| compound | system | method | remark | result |
|---|---|---|---|---|
| bare a-InGaZnO4 | intact adsorbed CHF3, adsorbate coverage of 0.86 per nm² | r2SCAN on r2SCAN+rVV10 geometries | one small patch, and a learned potential made the glass | adsorption-induced vacuum level shift ΔE_vac (relative to the surface without adsorbate) -0.12 eV |
| isolated He⁰–Sc⁰ atom pair | in the lowest electronic state located | scalar-relativistic r2SCAN | - | relative energy E_rel of the second-lowest vs. the lowest electronic configuration found at 1.4 Å 0.12 eV; relative energy E_rel of the second-lowest vs. the lowest electronic configuration found at 1.5 Å 0.14 eV; relative energy E_rel of the second-lowest vs. the lowest electronic configuration found at 1.6 Å 0.16 eV; relative energy E_rel of the second-lowest vs. the lowest electronic configuration found at 1.8 Å 0.20 eV; relative energy E_rel of the second-lowest vs. the lowest electronic configuration found at 2 Å 0.17 eV; relative energy E_rel of the second-lowest vs. the lowest electronic configuration found at 2.2 Å 0.15 eV |
| (CH3)3CN adsorbed on W(110) | - | RPBE//rev-vdW-DF2 | the same calculation in rev-vdW-DF2 missed its lab check | E_form (ref. CH4(g), NH3(g), H2(g)) 2.40 eV |
| amorphous oxide with a metal composition of In:Ga:Zn = 1:3:6 | Ga atom (neighbours O at 1.78, 1.85, 1.89 and 1.89 Å; nearest metal Zn at 3.06 Å; 3.43 Å from the defect) at an O vacancy holding one H (charge 0; as H on metal; the missing O was bonded to 2 Ga and 2 Zn; nearest metals Zn at 1.8 Å, Zn at 2.2 Å, Ga at 2.7 Å, Ga at 3.1 Å and Ga at 3.4 Å) | HSE06 on r2SCAN geometries | not checked against measurements; a learned potential made the glass; this method's Ga and In couplings were 30 to 70% too small in two measured radicals; the isotropic part lacks core polarization; this form is never the stable one in HSE06 | ⁶⁹Ga isotropic HFC constant 46.9 MHz; smallest-magnitude principal value of the ⁶⁹Ga hyperfine tensor 44.7 MHz; ⁶⁹Ga hyperfine tensor eigenvalue of second-largest magnitude 45.2 MHz; largest-magnitude ⁶⁹Ga A-tensor principal component 50.8 MHz |
| the reaction SiClOCH(CH3)2* → SiOCH(CH3)2* + Cl* on Si-terminated C54-TiSi2(111) | - | r2SCAN+rVV10//rev-vdW-DF2 | the same calculation in rev-vdW-DF2 missed its lab check | activation energy from the adsorbed reactant 0.70 eV |
| CNH dissociation into NH and atomic C on the Al-terminated (001) surface of θ-CuAl2 | - | harmonic transition-state theory on rev-vdW-DF2 | this method missed its lab check on barriers | log10 of the forward rate constant in s⁻¹ at 200 °C 3.1; log10 of the forward rate constant in s⁻¹ at 300 °C 4.9; log10 of the forward rate constant in s⁻¹ at 400 °C 6.1; log10 of the reverse reaction rate per site in s⁻¹ at unit coverages and 300 °C -6.7 |
| reaction [CoCl(H2O)5]⁺ ⇌ [CoCl(OH)(H2O)3] + H2O + H⁺ in aqueous solution | - | ωB97M-V/SMD//B3LYP-D4 with no outer waters and a literature proton hydration energy | this method missed its lab check; the method's mean absolute error on like measurements is 4.1 log units | acidity constant pK_a at 25 °C 8.7; standard Gibbs free energy change for the reaction at 25 °C 49.4 kJ/mol |
| single gas-phase pair of neutral Sr atoms | lowest electronic state found, unrestricted calculation | scalar-relativistic r2SCAN | - | number of unpaired electrons (nα − nβ) at r = 1.8 Å 2; number of unpaired electrons (nα − nβ) at r = 2 Å 2; number of unpaired electrons (nα − nβ) at r = 2.2 Å 2; number of unpaired electrons (nα − nβ) at r = 2.4 Å 2; number of unpaired electrons (nα − nβ) at r = 2.6 Å 2; number of unpaired electrons (nα − nβ) at r = 2.8 Å 2 |
| bare Ru(0001) slab | reaction Ru(dmbd)(CO)3 → Ru(dmbd)(CO)2* + CO* (Ru(dmbd)(CO)3 = tricarbonyl(2,3-dimethylbutadiene)ruthenium) at a full inhibitor layer of bis(dimethylamino)dimethylsilane (bound by SiMe2(NMe2)2 → SiC6H17N2* + ½ H2; 1.9 per nm²), less one molecule per cell,, cell footprint 1.57 nm² | r2SCAN+rVV10 | - | shorter reacting Ru–C bond distance at the saddle point 2.00 Å; TS Ru···C distance, longer reacting contact 2.75 Å; reacting ruthenium–ruthenium internuclear distance in the activated complex 2.81 Å |
| the gas-phase dissociative ionization e⁻ + SiHEt2 → SiEt2 + H⁺ + 2 e⁻ | - | B2GP-PLYP-D3(BJ)//ωB97X-D3(BJ) | not checked against measurements | thermochemical reaction threshold ΔE(0 K) 16.38 eV |
| bare W(110) versus amorphous Si3N4 with 4.3 NH2 and 4.3 NH per nm² | initial uptake of methoxo(methyl)bis(methylcyclopentadienyl)hafnium after the inhibitor acetic acid (100 Pa; a full layer wherever it stays), precursor at 10 Pa | transition-state theory on optB88-vdW//r2SCAN+rVV10 (no better than guessing on published processes) | r2SCAN+rVV10 missed its lab check on sticking probabilities; first steps on ideal surfaces, not a film's selectivity; one patch of a glass that a learned potential made; the slab has a lower form; this approach missed its lab check on selectivity; uptake on Si3N4 may be too low; uptake on W(110) is rough | log10[uptake rate on W(110) / uptake rate on Si3N4] at 150 °C -31.3; log10[uptake rate on W(110) / uptake rate on Si3N4] at 250 °C -25.2; log10[uptake rate on W(110) / uptake rate on Si3N4] at 350 °C -21.0 |
| a free-standing (101) film of 6 cation layers cut from polar orthorhombic (Pmn21) HfO2 | indexed on a 3.4 × 5.1 × 3.8 Å cell, with 1 × (F⁻ added on the positive face and O replaced by F on the negative face) per 26 Å² cell | r2SCAN on r2SCAN+rVV10 geometries | not checked against measurements | E(parent bulk) − E(monoclinic P21/c bulk) 125.0 meV per cation |
| OH-terminated amorphous Al2O3 (7.2 OH nm⁻²) | reaction O-H* + MoO2Cl2 → O-MoO2Cl* + HCl at a full inhibitor layer of trichloro(propyl)silane (bound by Si(nPr)Cl3 + H* → SiC3H7Cl2* + HCl; 2.7 per nm²), less one molecule per cell,, lateral cell area 1.11 nm², under 10 Pa of gas | transition-state theory on ωB97M-V//r2SCAN+rVV10 | not checked against measurements; a higher saddle may lie on the way; one patch of a glass that a learned potential made; the slab has a lower form; with estimated vibrations | log10(r_net / s⁻¹) per site at 250 °C, competing reactions neglected 1.7; log10(r_net / s⁻¹) per site at 400 °C, competing reactions neglected 1.0; log10(r_net / s⁻¹) per site at 550 °C, competing reactions neglected 0.7 |
| the reaction cyclo[CH2CH2CH2CHCH]* → cyclo[CH2CH2CHCHCH]* + H* on Al/Ir-terminated IrAl(110) | - | optB88-vdW//rev-vdW-DF2 | not checked against measurements | reaction energy for separately adsorbed reactants and products -0.01 eV |
| free-standing TiO2 in the rutile structure (P42/mnm, (101) slab, thickness = 4 cation layers) | pristine surface | r2SCAN+rVV10 | not checked against measurements; the k-mesh can miss a band edge | mean ionization potential (IP) of the top and bottom surfaces 7.03 eV; electron affinity E_vac − EC (avg. of both sides) 4.51 eV; theoretical band gap (counting any surface states) 2.51 eV |
| S vacancy in the near-interface region of amorphous HfO2 on a single MoS2 layer | interface 2, 1.5 Å into the single-layer MoS2, bonded to 3 Mo | HSE06+D3(BJ) | one site in one model; a broken-symmetry spin state; this method missed its lab check | isotropic HFCC (95Mo) of the atom with the largest spin population, charge state -1 40.3 MHz |
| the gas-phase abstraction NbI5 + H → NbI4 + HI | - | ωB97X-D3(BJ) | - | q_Hirshfeld(Nb) in product 1 0.40 e; H-I distance (new bond, second product) 1.61 Å; MBO of the newly formed H–I bond in product 2 0.99 |
| non-crystalline Ga2O3 | O atom (bonded to 3 Ga at 1.83 to 1.93 Å) (the lower in coupling of 2 such), non-defective cell, melt-quench realization 2 | HSE06 on r2SCAN geometries | such values missed their lab check; a learned potential made the glass | ¹⁷O NMR quadrupolar coupling parameter C_Q 6.06 MHz |
| gas-phase dissociative electron attachment e⁻ + AlH2(OEt) → AlH(OEt)⁻ + H | - | CCSD(T)//ωB97X-D3(BJ) | not checked against measurements | thermochemical reaction threshold ΔE(0 K) 2.39 eV |
| gas-phase dissociative ionization e⁻ + MoCpH2 → MoH2 + Cp⁺ + 2 e⁻ | - | CCSD(T)//ωB97X-D3(BJ) | not checked against measurements | thermochemical reaction threshold ΔE(0 K) 11.99 eV |
| gas-phase ion-pair formation e⁻ + InHMeCl → InHCl⁺ + CH3⁻ + e⁻ | - | r2SCAN-D4//ωB97X-D3(BJ) | not checked against measurements | thermochemical reaction threshold ΔE(0 K) 10.05 eV |
| interstitial C at the C54-TiSi2(001)/Ti-terminated TiN(111) coincidence interface | one solute per 1.38 nm² of interface, 7:19 surface-cell match, rotation angle 4.2°, TiN under -3.1% and -3.6% in-plane strain, a shortest, c longest | r2SCAN | not checked against measurements; an idealized interface, with no sites tried inside the TiN; may not be fully relaxed; the host has moments that may be an artifact; the interface was relaxed in a higher electronic state; the conductor would break within itself first | free-surface segregation energy from an interstitial site in bulk TiSi2 (negative if bound), solute on the TiSi2 fracture surface -2.44 eV |
| (22-45)[1-100] symmetric tilt grain boundary of hcp Hf | - | PBEsol with spin–orbit coupling + Landauer transport | the same calculation in r2SCAN missed its lab check; may depend on the cell's size | resistance-area product 3.02 fΩ m²; average probability of electron reflection 62.1 %; areal Landauer conductance 0.2053 ×10¹⁵ S/m² |
| aqueous conversion of [Mg(NH3)(OH)(H2O)4]⁺ (octahedral, singlet) to [Mg(NH3)(OH)(H2O)2]⁺ (tetrahedral, singlet) | balanced with H2O(l) | LC-ωPBE-D3(BJ)/SMD//B3LYP-D4 with no outer waters | not checked against measurements | ΔG° at 25 °C 11.5 kJ/mol |